{"compound": "W at the Σ = 9 (221)[1-10] symmetric tilt grain boundary in bcc Mo", "system": "1.12 solute atoms per nm²", "method": "DFT-r2SCAN", "remark": "this method missed its lab check; the solute's site lies off the boundary plane", "segregation energy from its most stable site in bulk Mo (negative if bound) (most stable site) [eV]": 0.00}
{"compound": "Si diffusion along the coincidence-site-lattice interface between Mo(110) and Ti-terminated TiN(111)", "system": "matched at 14:13 surface cells, rotated by 0.8°, TiN strained by 0.2% and -2.7%", "method": "DFT-PBEsol", "remark": "the same calculation in r2SCAN missed its lab check; an idealized interface", "segregation energy from its most stable site in bulk Mo (negative if bound) [eV]": -0.40}
{"compound": "W diffusion along the coincidence-site-lattice interface between Mo(110) and β-Si3N4(0001)", "system": "matched at 15:2 surface cells, rotated by 19.5°, Si3N4 strained by 3.6% and 1.5%", "method": "RPBE", "remark": "the same calculation in r2SCAN missed its lab check; an idealized interface", "segregation energy from its most stable site in bulk Mo (negative if bound) [eV]": -0.03}
{"compound": "N diffusion along the coincidence interface of Mo(110) with Ta-terminated WC-type TaN(0001)", "system": "matched at 15:14 surface cells, rotated by 0.4°, TaN strained by 1.4% and -0.7%", "method": "DFT-PBEsol", "remark": "the same calculation in r2SCAN missed its lab check; an idealized interface", "segregation energy from its most stable site in bulk Mo (negative if bound) [eV]": -2.28}